DFT results

1. In2HfSe4 (P3m1): r²SCAN density 5.89 g/cm³, energy above competing phases 24 meV/atom, cohesive energy 4.07 eV/atom
2. LiZn2BO4 (Pmn21): r²SCAN magnetic moment 0.00 μB/atom
3. LaN2 (lanthanum nitride) (I4/mmm): GGA-PBE density 6.33 g/cm³, cohesive energy 5.75 eV/atom, states at Fermi level 0.68 per eV per atom
4. Fe3O4 (Imma): r²SCAN largest atomic moment 3.61 μB, magnetisation 0.64 T, size of the spin polarisation at Fermi level 100 %, lead of parallel spins over the best other order -245 meV per magnetic atom [expt.: Fe3O4 (Fd-3m): ordered moment 3.82 μB (for Fe, A site, polarized neutron diffraction); Fe3O4 (inverse spinel, Fd-3m): saturation magnetisation 0.603 T (saturation)]
5. IrSe2 (iridium diselenide) (Pa-3): GGA-PBE magnetic moment 0.00 μB/atom
6. GeW3O8 (P3m1): r²SCAN formation energy -1.99 eV/atom
7. Sb2C6AsF9 (P1): r2SCAN+rVV10 formation energy -1.60 eV/atom
8. RbNa2CoO4 (rubidium sodium cobalt oxide) (I-42m): GGA-PBE computed band gap 0.83 eV